Computed values

Q: What does PET-OMat-S (machine-learned potential) give for ZrNi₂Hg₃ (P6/mmm, no. 191)?
A: The cell volume per atom is 19 A^3/atom.

Q: What does r²SCAN+D3(BJ) give for CuCdI₃ (C2/m, no. 12)?
A: The cell volume per atom is 33 A^3/atom.

Q: What does rVV10 give for SrOCl (C2/m, no. 12)?
A: The cell volume per atom is 21 A^3/atom.

Q: What does DFT-PBEsol give for Cs₂SiCl₄Br₂ (I4/mmm, no. 139)?
A: The cell volume per atom is 30 A^3/atom.